{"compound": "TaWMo2", "space_group": "Fm-3m", "method": "r²SCAN", "shear modulus [GPa]": 117, "Young's modulus [GPa]": 307}
{"compound": "Pd5SnGe2", "space_group": "No. 140", "method": "GGA-PBEsol", "shear modulus [GPa]": 40, "Young's modulus [GPa]": 111}
{"compound": "BaCu2GeSe4", "space_group": "No. 152", "method": "r2SCAN+rVV10", "shear modulus [GPa]": 27, "Young's modulus [GPa]": 70}
{"compound": "ordered AuIn0.5Al0.5Te2", "space_group": "No. 82", "method": "r2SCAN+rVV10", "shear modulus [GPa]": 18, "Young's modulus [GPa]": 48}